Calculated properties

Pt-Fe compound Pt3Fe in C2/m, no. 12 by PBE → avg. NN distance at the Pt site (12 neighbors) 2.768 angstrom
Ta-Ru-Pt-Co compound Ta2Ru2PtCo3 in C2/m, no. 12 by PBEsol → avg. NN distance at the Pt site (12 neighbors) 2.656 angstrom
Pt-Co-Pd compound PtCo2Pd5 in Pm, no. 6 by PBEsol → avg. NN distance at the Pt site (12 neighbors) 2.707 angstrom